hybrid DFT (HSE06) gives an O vacancy with added H near the interface of amorphous Al2O3 on amorphous InGa3Zn2O8 (5.2 Å into the amorphous Al2O3 from interface 1) (remark: one site in one model; a lower structure may be missing; the passivant doesn't stay bonded at the defect; not checked against measurements) an E_bind (> 0 if bound) relative to interstitial H 4.1 Å into amorphous Al₂O₃, EF at VBM (a-InGa₃Zn₂O₈) of 0.14 eV and a H binding energy relative to interstitial H 4.1 Å into a-Al₂O₃, positive if bound, EF at midgap of a-InGa₃Zn₂O₈ of 0.14 eV.